Simulation summary

- MgZn4S4Se (Imm2), (100) surface, 7.7 Å film: HSEsol electron affinity 3.3 eV
- AlRbSe2 (C2/c): r²SCAN hole mass (harmonic mean over directions) 1.255 m_e, median energy of the optical transitions 6.896 eV
- Al3Np (Pm-3m): rVV10 largest spin moment on one atom 3.517 μB [observed: ordered moment = 1.2 μB (AuCu3 type, for Np, neutron diffraction or Mössbauer)]
- Sn5GeSi4 (Cm), point defect Ge_i⁰, 30-atom host supercell, chemical potentials taken from the elemental phases: PET-MAD-S 1.6 (machine-learned potential) formation energy 2.7 eV